First-principles data

DFT-HSE06 gives the point defect Mg_In in bixbyite In₂O₃ (Ia-3, no. 206) (charge +1, spin 1, on the In site with 6 O at a mean 2.19 Å, about C1 symmetry, nucleus: In with 6 O at 2.13 to 2.20 Å, 2.2 Å from the atom with the most spin) (remark: a lower, rearranged state exists; the isotropic part lacks core polarization) a Fermi contact hyperfine parameter a of ¹¹⁵In of -59.7 MHz and an anisotropic ¹¹⁵In hyperfine interaction constant b (A∥ = a + 2b) of -1.48 MHz.